VMoCr₂O₆ [R3, No. 146], neutral vanadium-on-Cr antisite defect (site 1 of 2), 40-atom supercell by HSE06 → DOS within ~0.4 eV of EF 0.004 states/eV per atom, total spin moment ms of the cell 3 Bohr magnetons, largest local magnetic moment (spin contribution) 2.384 Bohr magnetons
Al₄RhLa₂Ge₂ [I4/mmm, No. 139], (100)-oriented surface, slab thickness = 6.4 Å by r²SCAN → WF 3.70 eV
PdCo₅ [P4/mmm, No. 123] by PBEsol (remark: without LO-TO splitting) → top zone-centre optical mode 263 cm^-1
Au₂Pd₅V [I4/mmm, No. 139], neutral interstitial H (Hᵢ), 32-atom supercell by HSE06 (remark: doubtful: the cells may be in different spin or electronic states, so their differences needn't come from the stated change) → DOS within ~0.4 eV of EF 0.315 states/eV per atom
AuAgS₂ [P2₁/c, No. 14], neutral S monovacancy (VS) (site 1 of 2), 32-atom supercell by HISS+SOC → calculated largest energy gap near the Fermi level 0.887 eV, calculated highest occupied to lowest unoccupied eigenvalue gap 0.887 eV
beta-Y2Si2O7 [C2/m], W substituting for Y, 1 in 6 by WC → total spin moment ms of the cell 3 Bohr magnetons, largest local magnetic moment (spin contribution) 1.398 Bohr magnetons
Al₂Cu₄Ni [R3m, No. 160] by MACE-MPA-0 (machine-learned potential) → formation energy per atom -0.09 eV/atom
RbNaIrF6 [P312], neutral Li interstitial, 27-atom cell, from the pure elements by PET-OMat-S (machine-learned potential) → E_form -3.26 eV
Ag4Au4Ga2Sb [C2/m] by PBEsol → density ρ 12.81 g/cm3, average nearest-neighbour interatomic distance 2.766 Å, length of lattice vector a 14.55 Å, lattice constant b 4.030 Å, c-axis length 6.763 Å, conventional unit cell angle β 104.5 °
ε-Fe2N-type ditungsten carbide, Ti-on-W substitution (TiW), sublattice concentration 1/18 by r²SCAN → substitution energy -2.05 eV
GaTi₂C MAX phase [P6₃/mmc, No. 194], Br-on-C substitution (BrC), sublattice concentration 1/8 by LDA → DOS within ~0.4 eV of EF 0.460 states/eV per atom
Rh₂Ba₃O₇ [I4/mmm, No. 139], neutral Rh monovacancy (VRh), 24-atom supercell by HSEsol → total spin moment ms of the cell 7.125 Bohr magnetons, largest local magnetic moment (spin contribution) 1.331 Bohr magnetons